Computed values

With optB88-vdW//rev-vdW-DF2, we obtain for CH3CHCH2 on Si-terminated hexagonal MoSi2(10-11) (remark: the same calculation in rev-vdW-DF2 missed its lab check) a surface binding energy of the adsorbate, E_b (negative if bound) of -1.37 eV and a ΔE_form (ref. CH4(g) and H2(g)) of 1.43 eV. With DFT (r2SCAN), we obtain for a Zn atom (bonded to 4 O; 2.19 Å from the defect) at interstitial H (charge -1; as a hydroxyl; nearest metals Zn at 2.2 Å, In at 2.4 Å, In at 2.6 Å, Ga at 2.7 Å and Zn at 3.2 Å) in amorphous 4:1:1 indium-gallium-zinc oxide (remark: not checked against measurements; a learned potential made the glass; the structure isn't a minimum in HSE06; metals trap two of the electrons, and in HSE06 such forms are almost never as stable as charge +1; includes a lasting rearrangement of the glass; without the cell's charged background, about 0.2 eV higher per unit of positive charge; with the core hole its sign may differ) an initial-state Zn 1s binding energy relative to the average for zinc in the defect-free film of -0.08 eV and an initial-state Zn 1s core-level binding energy shift relative to the same atom in the defect-free structure of 0.18 eV. Calculations on CrO2Cl2 on unpassivated, bare Cu(111) (coverage 1.14 per nm², intact) with r2SCAN+rVV10 yield an energy cost of deforming the surface to its adsorbed geometry of 0.14 eV, an adsorbate strain energy (distortion/interaction analysis) of 1.98 eV, an adsorbate-surface interaction energy E_int at the adsorbed geometry of -5.06 eV, an E_ads,nl (nonlocal dispersion part of the adsorption energy) of -0.51 eV, a zero-point vibrational energy difference upon adsorption of -0.03 eV and a harmonic wavenumber of the highest-frequency adsorbate mode of 1059 1/cm. Calculations on the band of the torsion of CH3 bonded to Si (mixed with the motion of the slab's own bonds; 2 modes per cell) at the reacting site after the step O-H* + SiMe3(NMe2) → O-SiMe3* + HNMe2 on hydroxylated MgO(111), with 13.1 bridging OH per nm² (0.9 nm² cell) with r2SCAN+rVV10 (remark: not checked against measurements; the product may have lower forms; less sure, as it couples to atoms that were held) yield a per-cell infrared absorption intensity for light polarized normal to the surface of 0.0 km/mol. Calculations on a free-standing 0.92 nm diameter [2-1-10] nanowire of TaN (P-6m2, hexagonal) (18 atoms per repeat, as Ta9N9, 300 K, current along the wire) with PBEsol on rescaled r2SCAN geometries (remark: not checked against measurements; functionals differ widely on its moments; another spin state competes) yield a ballistic conductance at -0.2 eV relative to the Fermi level of 5.81 G₀, a ballistic conductance at -0.1 eV relative to the Fermi level of 5.65 G₀, a ballistic conductance at +0.1 eV relative to the Fermi level of 4.25 G₀ and a ballistic conductance at +0.2 eV relative to the Fermi level of 5.57 G₀. Calculations on the conversion of surface-bound WOF4 and BH2 into surface-bound WOF3 and BH2F on W(110) with RPBE//rev-vdW-DF2 (remark: this method puts whole depositions too far uphill) yield a reaction energy with each species adsorbed separately of -0.69 eV. With a collision-limit estimate on r2SCAN-D4//PBE0-D3(BJ), we obtain for the gas-phase reaction Fe(cod)(CO)3 → Fe(cod)(CO)2 + CO (cod: 1,5-cyclooctadiene) (remark: not checked against measurements) an upper bound on log10(k∞/s⁻¹) at 200 °C of 0.5, an upper bound on log10(k∞/s⁻¹) at 300 °C of 3.7 and an upper bound on log10(k∞/s⁻¹) at 400 °C of 6.0. Calculations on wurtzite GaN with Li on 12.5% of the cation sites and P on 12.5% of the cation sites (stress-free, one quasi-random Ga36Li6P6N48 cell, single domain) with DFT (PBEsol) (remark: the same calculation in r2SCAN+rVV10 missed its lab check) yield a piezoelectric strain constant d33 of 1.9 pm/V, a piezoelectric strain constant d31 of -1.3 pm/V, a piezoelectric strain constant d15 of -3.2 pm/V and a clamped-film piezoelectric coefficient d33,f along c of 1.20 pm/V.